Calculated properties

| Formula | Case | Method | Remark | Log10 of the rate constant of the reaction from the adsorbed state in s⁻¹ (250 °C) |
|---|---|---|---|---|
| OH-terminated amorphous HfO₂ (6.7 OH nm⁻²) | reaction O-[C3H9Si]* + Hf(MeCp)2Me(OMe) → O-Hf(MeCp)2(OMe)* + [C3H9Si]Me (Hf(MeCp)2Me(OMe) = methoxo(methyl)bis(methylcyclopentadienyl)hafnium) at a full inhibitor layer of (dimethylamino)trimethylsilane (bound by SiMe3(NMe2) + H* → SiC3H9* + C2H7N; 2.5 per nm²), less one molecule per cell,, 1.19 nm² slab cell, gas phase at 10 Pa | transition-state theory on optB88-vdW//r²SCAN+rVV10 | not checked against measurements; an unconfirmed saddle; one patch of a glass that a learned potential made; with estimated vibrations | -20.4 |
| amorphous SiO2 with 4.1 OH per nm² | reaction [C5H9O2]* + Ru(EtCp)2 → EtCp* + [C5H9O2]Ru(EtCp) (Ru(EtCp)2 = bis(ethylcyclopentadienyl)ruthenium) at a full inhibitor layer of pivalic acid (bound by tBuCOOH + OH* → C5H9O2* + H2O; 2.8 per nm²), 1.45 nm² cell, gas at 10 Pa | transition-state theory on HSE06-D3(BJ)//r²SCAN+rVV10 | not checked against measurements; from a constrained structure, not a true saddle; one patch of a glass that a learned potential made; the slab has a lower form; with estimated vibrations | -37.3 |
| OH-terminated amorphous Al₂O₃ (7.2 OH nm⁻²) | reaction C3H9Si* + H2 → C3H10Si + H* at a full inhibitor layer of chlorotrimethylsilane (bound by SiMe3Cl + H* → SiC3H9* + HCl; 2.7 per nm²), 1.11 nm² slab cell, gas phase at 10 Pa | transition-state theory on HSE06-D3(BJ)//r²SCAN+rVV10 | r2SCAN+rVV10 missed its lab check on layers' densities and losses; one patch of a glass that a learned potential made; the slab has a lower form; with estimated vibrations | -10.7 |
| clean (110) surface of tungsten | reaction Mo(CO)6 → Mo(CO)5* + CO* at a full inhibitor layer of octylphosphonic acid (bound by OctPO3H2 → PC8H18O3* + ½ H2; 5.4 per nm²), 1.48 nm² slab cell, gas phase at 10 Pa | transition-state theory on rev-vdW-DF2//r²SCAN+rVV10 | not checked against measurements; from a constrained structure, not a true saddle; the inhibitors move aside, over an unknown barrier; with estimated vibrations | -78.7 |
| amorphous Si₃N₄ surface with 4.3 NH₂ nm⁻² and 4.3 NH nm⁻² | reaction nPrCOOH → C4H7O2* + H* (by O-H scission, opening one of the surface's Si-N bonds; nPrCOOH = butanoic acid), 1.16 nm² slab cell, gas phase at 10 Pa | transition-state theory on ωB97M-V//r²SCAN+rVV10 | r2SCAN+rVV10 missed its lab check on sticking probabilities; its edge-sharing tetrahedra may be unusually reactive; one patch of a glass that a learned potential made; the slab has a lower form; with estimated vibrations | 9.0 |
| clean (0001) surface of ruthenium | reaction Ru(tmm)(CO)3 → C7H5O3Ru* + H* (by C-H scission; Ru(tmm)(CO)3 = tricarbonyl(trimethylenemethane)ruthenium) at a full inhibitor layer of methanesulfonic acid (bound by MeSO3H → CH3SO3* + ½ H2; 5.7 per nm²), less one molecule per cell,, 1.57 nm² slab cell, gas phase at 10 Pa | transition-state theory on optB88-vdW//r²SCAN+rVV10 | not checked against measurements; the inhibitors move aside, over an unknown barrier; with estimated vibrations | -9.9 |